Simulation summary

Crystal	Space group	Case	Theory	Result
HfO2	Pa-3	on the lattice of PtO2	PET-MAD-S 1.6 (machine-learned potential)	highest phonon frequency at q = 0 for the cell used in the calculation 833.4 cm⁻¹
tetragonal chromium iron scandium nitride CrFe$_2$ScN	P4/mmm	in the unit cell of MoFe$_2$ScN	PET-OMat-S (machine-learned potential)	highest phonon frequency at q = 0 for the cell used in the calculation 479.8 cm⁻¹
orthorhombic ordered Cd$_{0.2}$Mg$_{0.8}$S$_{0.2}$Te$_{0.8}$	Imm2	-	PBEsol	highest phonon frequency at q = 0 for the cell used in the calculation 337.2 cm⁻¹
monoclinic Bi$_2$AsSeS	C2/m	-	LDA	highest phonon frequency at q = 0 for the cell used in the calculation 270.5 cm⁻¹; energy relative to the composition-weighted average of Bi$_2$AsS$_2$ and Bi$_2$AsSe$_2$ in their C2/m forms 0.386 meV/atom